Fe₂AlB₂ MAB phase, (061) facet / PBEsol / work function φ: 4.74 eV
HfTa₂O₇ [P2₁/c] / r2SCAN+rVV10 / cell volume per atom: 11.7 Å³ per atom
CaMg₃S₄ [I4̄2m] / r²SCAN / crystal density: 2.04 g cm⁻³ / cohesive energy: 4.13 eV/atom
Mn₂CoSi₃ [P2₁2₁2₁] / r²SCAN / ΔHf: -0.35 eV/atom
MgMn₂F₆ [P4₂/mnm] / r2SCAN+U / shear modulus: 36 GPa / E-modulus: 95 GPa
LuCuO₃ [P6₁22], (101̄0) facet / r2SCAN+U / work function φ: 6.11 eV
FeZrF₇ [P2₁/c] / r2SCAN+U+rVV10 / maximum local moment m_max: 4.09 Bohr magnetons / magnetisation μ0M: 0.00 T / lowest energy among non-FM spin configurations, referenced to FM: -2 meV per magnetic atom
Hf₂ZrTaFe₈ [P3m1] / r²SCAN / bulk modulus B: 153 GPa
AuGeSb [P2₁3] / r2SCAN+D4 / crystal density: 9.84 g cm⁻³ / energy above the convex hull of competing phases: 41 meV atom⁻¹ / total density of states (TDOS) at EF: 0.28 per eV per atom
TiMo4Co3 [R-3m] / r²SCAN / bulk modulus B: 222 GPa
Cu₂Mg₂O₃ [Pm] / r²SCAN / maximum local moment m_max: 0.58 Bohr magnetons / magnetisation μ0M: 0.00 T / unsigned degree of spin polarisation at EF: 3 % / lowest energy among non-FM spin configurations, referenced to FM: -41 meV per magnetic atom
Co3Rh2Pt [P6322] / r²SCAN / shear modulus: 104 GPa / E-modulus: 273 GPa